Simulation summary

According to r2SCAN+U+rVV10 shifted to the HSE06 gap, MgCoCl4·8H2O [P-1, No. 2] has a static index of refraction (electronic only) of 1.59, an electronic contribution to the dielectric constant of 2.53, an index of refraction at 589 nm of 1.61, a static electronic birefringence of 0.051, a birefringence value (Δn) at λ = 589 nm of 0.053 and an Abbe value of 54.